First-principles data

Compound  Space group  Functional  Reflectivity at 450 nm [%]  Reflectivity at 550 nm [%]  Reflectivity at 633 nm [%]  Reflectivity at 650 nm [%]
Cu2PdNi  #123  DFT-r2SCAN  59  64  68  68
Ir2CoScB2  #65  DFT-r2SCAN  49  53  52  53
ZnPtBaGe2  #119  DFT-r2SCAN  51  54  52  51
MnTa3B7  #63  DFT-r2SCAN  54  59  62  63
Sn2Pd9Nb  #123  DFT-r2SCAN  58  66  63  63
AlZnAu2Ba  #119  DFT-r2SCAN  64  63  66  66
AuSn  Pnma  DFT-r2SCAN  77  77  75  75
Rh3WTi4  #123  DFT-r2SCAN  47  53  56  57
YCuPH  P4/nmm  DFT-r2SCAN  43  44  46  47
InAgY  #62  DFT-r2SCAN  39  44  50  52
Cu4LaP2  #166  DFT-r2SCAN  42  47  48  48
FeMnSrC2  #119  DFT-r2SCAN  34  43  44  44
NbTiSi  #62  DFT-r2SCAN  50  53  55  55
SrCaPd2Ga4  Amm2  DFT-r2SCAN  51  49  59  61
Zn2AuMg6  #164  DFT-r2SCAN  84  83  86  86
Pd3Ca4Si  #25  DFT-r2SCAN  47  53  53  52